r²SCAN+D3(BJ) predicts that monoclinic Ga6TeSe5 in No. 8 has a formation energy of -0.62 eV/atom.
MACE-MPA-0 (machine-learned potential) gives NiAl4 in I4/m a formation energy of -0.16 eV/atom.
DFT (PBE) gives HfTiV2O8 in P2 a formation energy of -2.79 eV/atom.
r²SCAN+D3(BJ) predicts that a nanosheet of monoclinic Mo3TaSe8 in No. 8 (1-layer slab) has a formation energy of -0.69 eV/atom.